Calculated properties

CH₃CH(CH₃)OH(ads) → CH₃CH(CH₃)O(ads) + H(ads) on Ru(0001) at a CH₃ precoverage of 5.9 nm⁻², 1.02 nm² cell by optB88-vdW//rev-vdW-DF2 (remark: the same calculation in rev-vdW-DF2 missed its lab check on clean surfaces' barriers) → forward barrier Ea,fwd, referenced to the adsorbed reactant 0.57 eV, difference in gas-referenced transition-state energy between the covered and clean surfaces (covered − clean) -0.01 eV
RhCl(CO)₂* dissociation to RhCl(CO)* + CO* on CO-precovered Rh(211) (7.5 CO nm⁻²), 1.07 nm² cell by r²SCAN+rVV10//rev-vdW-DF2 (remark: the same calculation in rev-vdW-DF2 missed its lab check on clean surfaces' barriers; the saddle has no imaginary mode on a rigid slab; the saddle is mainly another motion than the bond's breaking; the slab's lower magnetic state isn't used) → forward barrier Ea,fwd, referenced to the adsorbed reactant 0.05 eV, difference in gas-referenced transition-state energy between the covered and clean surfaces (covered − clean) 0.93 eV